the study of adsorption in HSE06+D4 (starting from r2SCAN+rVV10's structures) run on BeSnP2 (I-42d), (110) surface, slab: large finished: adsorption energy E_ads of CO calculated using HSE06 with the D4 dispersion correction = -0.78 eV
the study of adsorption in HSE06+D4 (starting from r2SCAN's structures) run on AgTaF6 (silver hexafluorotantalate) (P42/mcm), (102) facet finished: adsorption energy E_ads of CO calculated using HSE06 with the D4 dispersion correction = -0.63 eV